Au4Pd3Y (Immm) by r²SCAN+SOC (remark: doubtful: it includes the strain energy of another functional's geometry) -> formation energy from the elements -0.5 eV per atom
NiRh3Ta2 (C2) by RPA@r²SCAN (remark: doubtful: it includes the strain energy of another functional's geometry) -> formation energy from the elements -0.4 eV per atom
La3Pt2NiZnSn2 (Amm2) by HSE06 hybrid DFT (remark: doubtful: it includes the strain energy of another functional's geometry) -> formation energy from the elements -1.0 eV per atom
MgScHfFe (P4mm) by r2SCAN meta-GGA -> formation energy from the elements 0.0 eV per atom
PbPdYb (P-62m) by DFT (PBEsol) -> formation energy from the elements -0.7 eV per atom
RuPt5 (P4/mmm) by HSE06 hybrid DFT (remark: doubtful: it includes the strain energy of another functional's geometry) -> formation energy from the elements 0.0 eV per atom
La3O3Se (R-3) by optPBE-vdW (remark: doubtful: it includes the strain energy of another functional's geometry) -> formation energy from the elements -3.2 eV per atom
GaOZr3 (Cmcm) by SevenNet-0 (machine-learned potential) -> formation energy from the elements -1.3 eV per atom
W5S7Se3 (Cm), sheet, 1 layer by r²SCAN+D3(BJ) -> formation energy from the elements -0.8 eV per atom
Cd5S2Se3 (C2) by DFT (PBEsol) -> formation energy from the elements -0.6 eV per atom
BaO2Sn (Pmmn) by DFT-LDA -> formation energy from the elements -2.2 eV per atom
Ba2ZrTaO6 (Fm-3m) by HSE06 hybrid DFT -> formation energy from the elements -3.2 eV per atom